First-principles data

Within a collision-limit estimate on ωB97M(2)//PBE0-D3(BJ), the gas-phase reaction SnMe(OH)3 → SnMe(OH)2 + OH (remark: not checked against measurements) is found to have a log10 of an upper bound on the high-pressure rate constant in s⁻¹ at 200 °C of -24.8, a log10 of an upper bound on the high-pressure rate constant in s⁻¹ at 300 °C of -17.3 and a log10 of an upper bound on the high-pressure rate constant in s⁻¹ at 400 °C of -12.0.
Within a collision-limit estimate on r2SCAN-D4//PBE0-D3(BJ), the gas-phase reaction Cu(dmp)2 → Cu(dmp) + dmp (dmp: 3-dimethylaminopropyl) (remark: not checked against measurements) is found to have a log10 of an upper bound on the high-pressure rate constant in s⁻¹ at 200 °C of -1.9, a log10 of an upper bound on the high-pressure rate constant in s⁻¹ at 300 °C of 2.2 and a log10 of an upper bound on the high-pressure rate constant in s⁻¹ at 400 °C of 5.1.
Within a collision-limit estimate on PBE0-D3(BJ), the gas-phase reaction BCpCl2 → BCl2 + Cp (remark: not checked against measurements) is found to have a log10 of an upper bound on the high-pressure rate constant in s⁻¹ at 200 °C of -18.8, a log10 of an upper bound on the high-pressure rate constant in s⁻¹ at 300 °C of -12.1 and a log10 of an upper bound on the high-pressure rate constant in s⁻¹ at 400 °C of -7.5.
the gas-phase reaction In(NEt2) → In + NEt2 was studied in a collision-limit estimate on PBE0-D3(BJ) (remark: not checked against measurements; spin-orbit coupling is treated only roughly), where its log10 of an upper bound on the high-pressure rate constant in s⁻¹ at 200 °C equals -9.0, its log10 of an upper bound on the high-pressure rate constant in s⁻¹ at 300 °C equals -4.5 and its log10 of an upper bound on the high-pressure rate constant in s⁻¹ at 400 °C equals -1.4.
the gas-phase reaction Pb(NH2)2 → Pb(NH2) + NH2 was studied in a collision-limit estimate on CCSD(T)//PBE0-D3(BJ) (remark: not checked against measurements), where its log10 of an upper bound on the high-pressure rate constant in s⁻¹ at 200 °C equals -10.4, its log10 of an upper bound on the high-pressure rate constant in s⁻¹ at 300 °C equals -5.6 and its log10 of an upper bound on the high-pressure rate constant in s⁻¹ at 400 °C equals -2.3.
Within a collision-limit estimate on ωB97M-V//PBE0-D3(BJ), the gas-phase reaction TaF5(PMe3) → TaF5 + PMe3 (remark: not checked against measurements) is found to have a log10 of an upper bound on the high-pressure rate constant in s⁻¹ at 200 °C of 4.1, a log10 of an upper bound on the high-pressure rate constant in s⁻¹ at 300 °C of 6.4 and a log10 of an upper bound on the high-pressure rate constant in s⁻¹ at 400 °C of 8.0.
the gas-phase reaction GaCl2(hfac) → GaCl2 + hfac (hfac: hexafluoroacetylacetonato) was studied in a collision-limit estimate on ωB97M-V//PBE0-D3(BJ) (remark: not checked against measurements), where its log10 of an upper bound on the high-pressure rate constant in s⁻¹ at 200 °C equals -25.5, its log10 of an upper bound on the high-pressure rate constant in s⁻¹ at 300 °C equals -17.4 and its log10 of an upper bound on the high-pressure rate constant in s⁻¹ at 400 °C equals -11.6.
the gas-phase reaction [Zr(nPr)4]2 → 2 Zr(nPr)4 was studied in a collision-limit estimate on PBE0-D3(BJ) (remark: not checked against measurements; at the collision or kT/h limit), where its log10 of an upper bound on the high-pressure rate constant in s⁻¹ at 200 °C equals 13.0.